Calculated properties

crystal	system	method	remark	ground-state spin multiplicity
gaseous HfCl2(NEtMe)⁻	anion of: dichloro(ethylmethylamido)hafnium	ωB97M-V//ωB97X-D3(BJ)	-	1
gaseous MoCl5(SMe2)	-	ωB97M-V//PBE0-D3(BJ)	-	2
gaseous ZrCp(OH)⁺	cation of: (cyclopentadienyl)(hydroxo)zirconium	ωB97M-V//ωB97X-D3(BJ)	-	2
gaseous MoCl(CO)⁻	anion of: carbonylchloromolybdenum	ωB97M-V//ωB97X-D3(BJ)	-	5
gaseous CuH(acac)	acac: acetylacetonate	ωB97M-V//ωB97X-D3(BJ)	-	2
gaseous NbS2⁻	anion of: niobium disulfide	ωB97M-V//ωB97X-D3(BJ)	-	3
gaseous IrH2Cl3	-	ωB97M-V//ωB97X-D3(BJ)	a species has a lower, rearranged form	1
gaseous Ru(allyl)⁻	anion of: (allyl)ruthenium	ωB97M-V//ωB97X-D3(BJ)	a ground state's spin is unsure; spin-contaminated; lacks the spin-orbit correction	1
gaseous Rh(NH2)(OAc)2⁺	cation of: bis(acetato)(amido)rhodium	ωB97M-V//ωB97X-D3(BJ)	-	2
gaseous CoOCl	name: chlorooxocobalt	ωB97M-V//ωB97X-D3(BJ)	-	5
gaseous Al(C5Me5)Me⁻	rearranged, anion of: methyl(pentamethylcyclopentadienyl)aluminium	ωB97M-V//ωB97X-D3(BJ)	-	1
gaseous Mn(CO)5	-	ωB97M-V//PBE0-D3(BJ)	-	2
gaseous Ge(dmamp)⁻	rearranged, anion of: (1-dimethylamino-2-methyl-2-propoxo)germanium	ωB97M-V//ωB97X-D3(BJ)	-	3
gaseous SiF	-	ωB97M-V//PBE0-D3(BJ)	-	2
gaseous Fe(O2CH)⁻	anion of: (formato)iron	ωB97M-V//ωB97X-D3(BJ)	-	5
gaseous NiCl2(thf)⁻	anion of: dichloro(tetrahydrofuran)nickel	ωB97M-V//ωB97X-D3(BJ)	-	2
gaseous OsCp2	-	ωB97M-V//PBE0-D3(BJ)	-	1
gaseous RuI(CO)	name: carbonyliodoruthenium	ωB97M-V//ωB97X-D3(BJ)	a ground state's spin is unsure	4
gaseous Nb(OMe)⁺	cation of: methoxoniobium	ωB97M-V//ωB97X-D3(BJ)	-	4
gaseous Ir(EtCp)2	name: bis(ethylcyclopentadienyl)iridium	ωB97M-V//ωB97X-D3(BJ)	-	2
gaseous Rh(C5Me5)(CO)2	-	ωB97M-V//PBE0-D3(BJ)	-	1
gaseous RuO2Cl2⁻	anion of: dichlorodioxoruthenium	ωB97M-V//ωB97X-D3(BJ)	-	2
gaseous [CoI2]2	-	ωB97M-V//PBE0-D3(BJ)	spin-contaminated; a ground state's spin is unsure	1
gaseous Mo(EtCp)(NO)	name: (ethylcyclopentadienyl)(nitrosyl)molybdenum	ωB97M-V//ωB97X-D3(BJ)	a ground state's spin is unsure	3
gaseous PtOBr⁻	anion of: bromooxoplatinum	ωB97M-V//ωB97X-D3(BJ)	-	3
gaseous Al(SiMe3)Cl⁻	anion of: chloro(trimethylsilyl)aluminium	ωB97M-V//ωB97X-D3(BJ)	-	1
gaseous Fe(OH)2⁻	anion of: dihydroxoiron	ωB97M-V//ωB97X-D3(BJ)	-	4
gaseous MoCl(OH)	name: chloro(hydroxo)molybdenum	ωB97M-V//ωB97X-D3(BJ)	-	5
gaseous IrO(acac)	acac: acetylacetonate	ωB97M-V//ωB97X-D3(BJ)	-	3
gaseous ZrBr3⁻	anion of: zirconium tribromide	ωB97M-V//ωB97X-D3(BJ)	a ground state's spin is unsure	3
gaseous AlCl(NMe3)	name: chloro(trimethylamine)aluminium	ωB97M-V//ωB97X-D3(BJ)	-	1
gaseous InF(OH)⁺	cation of: fluoro(hydroxo)indium	ωB97M-V//ωB97X-D3(BJ)	-	1